Simulation summary

[r²SCAN+rVV10] manganese nickel nitride antiperovskite: maximum on-site magnetic moment = 3.05 μ_B, μ_0M_s = 0.00 T, spin polarization ratio at the Fermi energy (absolute value) = 0.0 %, energy gain of the FM state over the most stable alternative spin configuration = -46 meV per magnetic atom